Simulation summary

Cs3Au3Sb2 (space group R-3m), gap: HSE06, wavelength: 589, thickness: 500; an independent-particle absorption spectrum (r2SCAN+rVV10, shifted to HSE06's gap); calculated optical absorption edge minus bandgap 0.17 eV; spread in the absorption edge across light polarizations 0.01 eV; absorption coefficient at 589 nm 1.91 per μm; theoretical maximum solar cell efficiency for a film 500 nm thick 21.7 %; n at 589 nm 3.66; optical anisotropy Δn (589 nm) 0.158
K1 P1 Zn1 (space group P63/mmc), gap: HSE06, wavelength: 589, thickness: 500; an independent-particle absorption spectrum (r2SCAN, shifted to HSE06's gap); calculated optical absorption edge minus bandgap 0.04 eV; n at 589 nm 3.03; optical anisotropy Δn (589 nm) 1.041
Ca2 Nb1 O6 Rh1 (space group P21/c), gap: HSE06, wavelength: 589, thickness: 500; an independent-particle absorption spectrum (r2SCAN, shifted to HSE06's gap); calculated optical absorption edge minus bandgap 0.25 eV; spread in the absorption edge across light polarizations 0.86 eV; absorption coefficient at 589 nm 0.75 per μm; theoretical maximum solar cell efficiency for a film 500 nm thick 20.2 %; n at 589 nm 2.74; optical anisotropy Δn (589 nm) 0.113
B1 Li1 O2 (space group P212121), gap: HSE06, wavelength: 193, thickness: 500; an independent-particle absorption spectrum (r2SCAN, shifted to HSE06's gap); calculated optical absorption edge minus bandgap 0.48 eV; n at 193 nm 1.74; optical anisotropy Δn (193 nm) 0.009
NaHS (space group P21/m), gap: HSE06, wavelength: 589, thickness: 500; an independent-particle absorption spectrum (r2SCAN+rVV10, shifted to HSE06's gap); calculated optical absorption edge minus bandgap 0.04 eV; spread in the absorption edge across light polarizations 0.97 eV; absorption coefficient at 589 nm 0.00 per μm; theoretical maximum solar cell efficiency for a film 500 nm thick 0.0 %; n at 589 nm 1.87; optical anisotropy Δn (589 nm) 0.017
H4 Na3 Rh1 (space group I4/mmm), gap: HSE06, wavelength: 589, thickness: 500; an independent-particle absorption spectrum (r2SCAN, shifted to HSE06's gap); calculated optical absorption edge minus bandgap 0.01 eV; spread in the absorption edge across light polarizations 0.30 eV; absorption coefficient at 589 nm 8.83 per μm; theoretical maximum solar cell efficiency for a film 500 nm thick 31.2 %; n at 589 nm 2.65; optical anisotropy Δn (589 nm) 0.597
Ca1 Li1 P1 (space group Pnma), gap: HSE06, wavelength: 589, thickness: 500; an independent-particle absorption spectrum (r2SCAN, shifted to HSE06's gap); calculated optical absorption edge minus bandgap 0.51 eV; spread in the absorption edge across light polarizations 0.42 eV; absorption coefficient at 589 nm 0.02 per μm; theoretical maximum solar cell efficiency for a film 500 nm thick 11.4 %; n at 589 nm 3.00; optical anisotropy Δn (589 nm) 0.034
MgCdI4 (space group Cm), gap: HSE06, wavelength: 589, thickness: 500; an independent-particle absorption spectrum (r2SCAN+rVV10, shifted to HSE06's gap); calculated optical absorption edge minus bandgap 0.39 eV; spread in the absorption edge across light polarizations 0.30 eV; absorption coefficient at 589 nm 0.00 per μm; theoretical maximum solar cell efficiency for a film 500 nm thick 0.6 %; n at 589 nm 2.05; optical anisotropy Δn (589 nm) 0.049
I2 Te1 Th1 (space group C2/m), gap: HSE06, wavelength: 589, thickness: 500; an independent-particle absorption spectrum (r2SCAN+D4, shifted to HSE06's gap); calculated optical absorption edge minus bandgap 0.68 eV; spread in the absorption edge across light polarizations 0.27 eV; absorption coefficient at 589 nm 0.31 per μm; theoretical maximum solar cell efficiency for a film 500 nm thick 13.0 %; n at 589 nm 3.03; optical anisotropy Δn (589 nm) 0.541
Cs2 Cu1 S4 V1 (space group Fddd), gap: HSE06, wavelength: 589, thickness: 500; an independent-particle absorption spectrum (r2SCAN+rVV10, shifted to HSE06's gap); calculated optical absorption edge minus bandgap 0.37 eV; spread in the absorption edge across light polarizations 0.13 eV; absorption coefficient at 589 nm 0.00 per μm; theoretical maximum solar cell efficiency for a film 500 nm thick 7.9 %; n at 589 nm 2.42; optical anisotropy Δn (589 nm) 0.357
Cs2 P2 Pt1 (space group Cmcm), gap: HSE06, wavelength: 589, thickness: 500; an independent-particle absorption spectrum (r2SCAN+rVV10, shifted to HSE06's gap); calculated optical absorption edge minus bandgap 0.48 eV; spread in the absorption edge across light polarizations 0.38 eV; absorption coefficient at 589 nm 1.72 per μm; theoretical maximum solar cell efficiency for a film 500 nm thick 19.6 %; n at 589 nm 3.53; optical anisotropy Δn (589 nm) 1.355
Pd1 Rb2 S6 (space group P42/m), gap: HSE06, wavelength: 589, thickness: 500; an independent-particle absorption spectrum (r2SCAN+rVV10, shifted to HSE06's gap); calculated optical absorption edge minus bandgap 0.49 eV; spread in the absorption edge across light polarizations 0.23 eV; absorption coefficient at 589 nm 0.00 per μm; theoretical maximum solar cell efficiency for a film 500 nm thick 10.8 %; n at 589 nm 2.60; optical anisotropy Δn (589 nm) 0.017
I1 Te1 Y1 (space group C2/m), gap: HSE06, wavelength: 589, thickness: 500; an independent-particle absorption spectrum (r2SCAN+D4, shifted to HSE06's gap); calculated optical absorption edge minus bandgap 0.44 eV; spread in the absorption edge across light polarizations 0.40 eV; absorption coefficient at 589 nm 0.52 per μm; theoretical maximum solar cell efficiency for a film 500 nm thick 15.9 %
Cs1 Hf2 Lu1 O6 (space group Immm), gap: HSE06, wavelength: 589, thickness: 500; an independent-particle absorption spectrum (r2SCAN+rVV10, shifted to HSE06's gap); calculated optical absorption edge minus bandgap 0.27 eV; spread in the absorption edge across light polarizations 0.47 eV; absorption coefficient at 589 nm 0.00 per μm; theoretical maximum solar cell efficiency for a film 500 nm thick 0.0 %; n at 589 nm 1.84; optical anisotropy Δn (589 nm) 0.092
spinel MgCr2O4, gap: HSE06, wavelength: 589, thickness: 500; an independent-particle absorption spectrum (r2SCAN+U, shifted to HSE06's gap); calculated optical absorption edge minus bandgap 0.36 eV; spread in the absorption edge across light polarizations 0.11 eV; absorption coefficient at 589 nm 0.00 per μm; theoretical maximum solar cell efficiency for a film 500 nm thick 0.0 %; n at 589 nm 2.02; optical anisotropy Δn (589 nm) 0.003 [measured: refractive index 2.08 (at 589 nm)]
InAl4P5 (space group R3m), gap: HSE06, wavelength: 589, thickness: 500; an independent-particle absorption spectrum (r2SCAN, shifted to HSE06's gap); calculated optical absorption edge minus bandgap 1.32 eV; spread in the absorption edge across light polarizations 0.43 eV; absorption coefficient at 589 nm 0.00 per μm; theoretical maximum solar cell efficiency for a film 500 nm thick 2.0 %